Calculated properties

crystal & space group & system & method & remark & result \\
\hline
ordered MgI$_{1.25}$Br$_{0.75}$ & - & 2D form, strained +1.5% along both in-plane axes & HSE06@PBE & - & IP 7.25 eV \\
MoSSe & P$\bar{6}$m2 & uniaxial strain ∥ [11$\bar{2}$0]: +3%, transverse dimensions constant & HSE06@PBE & - & calculated minimum direct energy gap 1.230 eV \\
BaRuO2S & P4/mmm & - & DFT-PBE & doubtful & maximum atom-resolved spin moment 1.400 Bohr magnetons \\
GeGa$_4$Te$_7$ & P$\bar{3}$m1 & - & rev-vdW-DF2 & - & calculated E$_g$ 0.00 eV \\
SrPbHfTiO$_6$ & Pmmm & - & PET-OMAD-S+D3(BJ) (machine-learned potential) & - & mean atomic volume 12.6 A^3/atom \\
intermetallic MnFe$_4$Co$_3$ & Pm & under uniaxial strain of -0.5% in the [001] direction & DFT-PBEsol & - & N(E) within ~0.2 eV of E$_F$ 0.935 states/eV per atom; spin polarization near the Fermi level 1.17 %; maximum atom-resolved spin moment 2.537 Bohr magnetons; total energy per atom referenced to zero strain 0.397 meV per atom; stress along the uniaxial loading direction (positive for tension) -1.730 GPa \\
tin sulfide SnS$_2$ & - & 2D form & DFT-r2SCAN & - & IP 7.13 eV \\
CaLaAuSi3 & Amm2 & - & DFT-r2SCAN & - & theoretical density 5.782 g cm⁻³; average nearest-neighbor distance 2.640 Å; cell length a 4.246 Å; length of lattice vector b 8.767 Å; length of lattice vector c 14.20 Å; mean distance d$_{avg}$ of the 12 nearest atoms from the Ca site 3.255 Å \\
CuGaSn & I4mm & - & SCAN & - & N(E) within ~0.2 eV of E$_F$ 0.370 states/eV per atom; average v$_F$ 12.05 10⁵ m/s \\
Ge$_5$Sn & I$\bar{4}$m2 & uniaxial strain ∥ [001]: +1.5%, transverse dimensions constant & DFT-PBEsol & - & average nearest-neighbor distance 2.518 Å; shortest Sn–neighbor distance in the first coordination shell 2.620 Å; largest Sn–ligand distance in the first coordination shell 2.620 Å \\
defect chalcopyrite ZnGa$_2$S$_4$ & - & - & DFT-PBE & - & mean atomic volume 21.8 A^3/atom \\
Cs$_2$GeI$_6$ & Fm$\bar{3}$m & uniaxial strain ∥ [110]: -3.6%, transverse dimensions constant & SevenNet-0 (machine-learned potential) & - & lowest optical phonon frequency at Γ (imaginary shown as negative) 16.71 cm-1 \\
Ge5S2Se3 & Immm & at 2 GPa & MACE-MPA-0 (machine-learned potential) & - & mean atomic volume 21.1 A^3/atom \\
Hg$_3$STe$_2$ & P3m1 & - & DFT-PBEsol & doubtful & stiffness matrix element C44 11.73 GPa; Hill-averaged Poisson ratio 0.374; isotropic aggregate V$_P$ 2.783 km/s; isotropic aggregate V$_S$ 1.249 km/s; Debye characteristic temperature from elastic data 132.8 K \\
Te$_2$MoO$_9$ & P4/mmm & external pressure of 2.5 GPa & MACE-MPA-0 (machine-learned potential) & - & mean atomic volume 13.8 A^3/atom \\
manganese ruthenium phosphide MnRuP$_2$ & P2$_1$/m & (100) biaxial strain, ε = -3% & DFT-r2SCAN & - & calculated E$_g$ 0.00 eV \\